First-principles data

Co4 N1 (space group Pm-3m), on the lattice of Mn4N; DFT-PBEsol; net magnetic moment: 1.24 μB/atom
Ag1 Li1 Nb2 O6 (space group R32), +2% uniaxial strain along [0001]; HSE06@PBE; theoretical smallest direct gap: 3.306 eV
Al1 Ga1 In1 N3 (space group P3m1), +1.5% biaxial strain in the (0001) plane, other dimensions held; HSE06@PBE; theoretical smallest direct gap: 1.830 eV
H-LaBO3 (space group P21/m), +1% uniaxial strain along [001]; mBJ; hole mass (harmonic mean over directions): 1.681 m_e
ordered W₀.₂₅Mo₀.₇₅Te₂ (space group Pmm2), -0.8% biaxial strain in the (010) plane; rev-vdW-DF2 (remark: doubtful); mean electron effective mass: 0.46 m_e
W3Mn3Pt2 (space group P-6m2); DFT-r2SCAN; density of states within about 0.2 eV of the Fermi level: 0.878 states/eV per atom
N2 W1 Zr1 (space group P-6m2), +2% uniaxial strain along [0001]; DFT-PBEsol; volume: 10.9 Å³/atom
Rh3Te8 (space group R-3); DFT-PBEsol; lattice constant a: 9.119 Å; lattice constant c: 10.91 Å; density: 8.432 g/cm³; mean distance to the nearest neighbour: 2.639 Å; shortest distance from Te to its first shell of neighbours: 2.635 Å; longest distance from Te to its first shell of neighbours: 2.889 Å
ordered SnS₀.₅Se₁.₅ (space group P-3m1), +1% biaxial strain in the (0001) plane; r²SCAN+D3(BJ); mean electron effective mass: 0.36 m_e
Li2 Mo1 O4 Zr1 (space group P-6m2); DFT-PBE; density of states within about 0.2 eV of the Fermi level: 0.613 states/eV per atom
Mo1 Sn1 Te4 (space group P3m1); rev-vdW-DF2; elastic constant C33: 32.26 GPa; elastic constant C44: 7.43 GPa
Hf1 Si2 Ta1 (space group P4/mmm); DFT (LDA); volume: 17.2 Å³/atom
ordered Hf₀.₇₅Zr₀.₂₅O₂ (space group Amm2), -2% uniaxial strain along [001]; MACE-MPA-0 (machine-learned potential); volume: 11.2 Å³/atom
CoCu (space group I41/amd); DFT-PBE; net magnetic moment: 0.82 μB/atom
Mo2 O8 Sc1 Tl1 (space group P-3m1), +1.2% uniaxial strain along [0001]; DFT-PBEsol (remark: doubtful); hole mass (harmonic mean over directions): 1.216 m_e
C1 La1 O1 Y1 (space group R3m); MACE-MPA-0 (machine-learned potential); bulk modulus: 130 GPa